First-principles data

[r²SCAN] a-InGaZnO4 at a low density of 5.53 g/cm³, O atom (bonded to 1 In, 1 Ga and 2 Zn at 1.88 to 2.17 Å), undefected host, quenched structure no. 6 (remark: such values missed their lab check; a learned potential made the glass): quadrupole coupling C_Q of ¹⁷O = 1.42 MHz, field-gradient asymmetry η = 0.23
[PBEsol + defect scattering theory] Al3Ni (Pnma), off-center Cl on Al's site, the 8d Al site (remark: not checked against measurements): residual resistivity in the dilute limit (averaged over directions) = 36.1 μΩ cm per at.%
[r²SCAN] ScAl7N8 (Cm), Mo replacing Sc, atomically ordered alloy (remark: this charge state isn't settled): distance from the Mo atom to its nearest neighbour, N (charge 0) = 2.01 Å, displacement of the Mo atom from the lattice site (charge 0) = 0.16 Å
[HSE] SiO2/GaN(1-100) interface with a nearby oxygen vacancy, at a depth of 1.4 Å in amorphous SiO2 from interface 2, 2-fold coordinated by Si (remark: one site in one model; this method missed its lab check): transition level above valence band of GaN (+2/0) = 1.60 eV, transition level below conduction band of GaN (+2/0) = 1.61 eV, transition level above valence band of amorphous SiO2 (+2/0) = 2.82 eV, transition level below conduction band of amorphous SiO2 (+2/0) = 4.65 eV
[LDA] perovskite SrHfO3:Sc,Ta (1 Sc_Hf + 1 Ta_Hf per 8 f.u.), most stable ordering identified (P-1), optimized at zero stress (remark: not checked against measurements): calculated band gap = 3.44 eV
[r2SCAN+rVV10] (31-40)-oriented 180° domain wall in ZnO with the wurtzite structure, IDB*, kink density 1 per 3.5 cells, wall displacement via kink migration, εxx = εyy = +5% with z along the polar axis (remark: not checked against measurements; small changes of the gap are unreliable): calculated band gap (of a single domain, on the supercell's k-mesh) = 1.25 eV, calculated band gap (with the walls, on the supercell's k-mesh) = 1.25 eV, valence band edge relative to a single domain's = 0.01 eV, conduction band edge relative to a single domain's = 0.01 eV
[r2SCAN+rVV10] octafluorocyclobutane adsorbed on β-Si3N4(0001) with 6.0 OH and 6.0 NH per nm², coverage 0.67 per nm², intact (remark: the surface is metastable, as it has a lower form): net Bader charge on the adsorbate = -0.03 e, vacuum level shift on adsorption = -0.13 eV
[PBEsol ΔSCF on r2SCAN+rVV10 geometries] pristine RuAl (110) facet, C atom (in C2H5Ga; bonded to 2 H, C and Ga) of reacted GaEt3 (split into C2H5Ga (on Al and Ru) and 2 × C2H5 (on Ru)), surface coverage 1.00 nm⁻² (remark: not checked against measurements; other products may be lower): core-level C 1s binding-energy shift (relative to C bonded to 2 H, C and Ga in gaseous GaEt3, after adding the adsorbate-free surface's work function) = -0.76 eV
[HSE] wurtzite gallium(III) nitride, Ti interstitial, charge +1, spin 3/2, about C3v symmetry, nucleus: N with 4 Ga at 1.92 to 2.05 Å and 1 Ti at 2.18 Å, 2.18 Å from the atom with the most spin, mean of 3 alike (remark: the ground state is unsure): net p spin on the atom (in its PAW sphere) = 0.060 electrons
[r2SCAN + Boltzmann transport with a constant relaxation time] klockmannite copper monoselenide (P63/mmc), r2SCAN-optimized geometry (remark: this method missed its lab check on Hall coefficients for a constant mean free path; so anisotropic that a polycrystal's value can lie far from the mean): ordinary weak-field Hall coefficient at 295 K (negative if electron-like) (field along a) = 4.11 ×10⁻¹⁰ m³/C, ordinary weak-field Hall coefficient at 295 K (negative if electron-like) (field along c) = 7.71 ×10⁻¹⁰ m³/C, ordinary weak-field Hall coefficient at 295 K (negative if electron-like) (averaged over directions) = 5.31 ×10⁻¹⁰ m³/C
[PBEsol on r2SCAN+rVV10 geometries] substrate-free Hf0.5Zr0.5O2 film with a thickness of 6 cation layers, cut parallel to the (001) plane of the polar Pca21 crystal, polar axis: c, cation order: alternating Hf/Zr planes, HCl uptake per face: 1 per 26 Å² cell, face labels: by as-cut polarization (remark: not checked against measurements; the film left that phase as it relaxed, and what it became depends on the search; rough, as the bare film leaves this phase): energy change from the bare film (per HCl taken up, negative if favorable) = -1.596 eV
[PBEsol ΔSCF on r2SCAN+rVV10 geometries] hydroxyl-covered monoclinic HfO2(-111) with OH densities of 2.3 nm⁻² (terminal) and 2.3 nm⁻² (bridging), C atom (in C7H9Ru; bonded to 2 H and 2 C) of the adsorbed product of the step O-H* + Ru(EtCp)2 → O-Ru(EtCp)* + EtCpH, surface coverage 0.76 nm⁻² (remark: not checked against measurements; the product may have lower forms): core-level C 1s binding-energy shift (relative to C bonded to 2 H and 2 C in gaseous Ru(EtCp)2) = -0.23 eV
[r2SCAN+rVV10] polar orthorhombic (space group No. 29) Hf0.5Zr0.5O2 co-substituted with La (12.5% of cation sites) and Ge (6.25% of cation sites) plus compensating O-site vacancies (3.12% of O sites), fully relaxed Hf13Zr13La4Ge2O62 supercell, one special quasi-random structure: mean static permittivity (at fixed strain) = 24.9, static permittivity along the long axis a (at fixed strain) = 22.5, static permittivity along b (at fixed strain) = 25.8, static permittivity along the polar axis c (at fixed strain) = 26.3
[ωB97M-V//PBE0-D3(BJ)] gas-phase reaction Ag(NEt2) → Ag + NEt2 (remark: not checked against measurements): bond dissociation enthalpy at 298 K = 129.3 kJ/mol, Gibbs energy of reaction at 298 K and 1 bar = 91 kJ/mol, Gibbs energy of reaction at 500 K and 1 bar = 65 kJ/mol, Gibbs energy of reaction at 700 K and 1 bar = 39 kJ/mol
[HSE06 + Boltzmann transport with a constant mean free path] primitive tetragonal YRh4B4, r2SCAN-optimized geometry (remark: not checked against measurements): transverse orbital magnetoresistance Δρ/ρ (averaged over three axes, with field times mean free path at 100 T nm) = 1.8 %, transverse orbital magnetoresistance Δρ/ρ (averaged over three axes, with field times mean free path at 1000 T nm) = 37 %, longitudinal orbital magnetoresistance Δρ/ρ (averaged over three axes, with field times mean free path at 100 T nm) = 1.0 %, longitudinal orbital magnetoresistance Δρ/ρ (averaged over three axes, with field times mean free path at 1000 T nm) = 18 %
[transition-state theory with Eckart tunneling on ωB97M-V//ωB97X-D3(BJ) (ωB97X-V for some structures)] the gas-phase silylation MoCl4 + SiH2Cl2 → Mo(SiHCl2)Cl3 + HCl (remark: not checked against measurements): log10 of the reaction probability per collision (100 °C, high-pressure limit) = -25.3, log10 of the reaction probability per collision (200 °C, high-pressure limit) = -21.0, log10 of the reaction probability per collision (300 °C, high-pressure limit) = -18.1, log10 of the reaction probability per collision (400 °C, high-pressure limit) = -16.1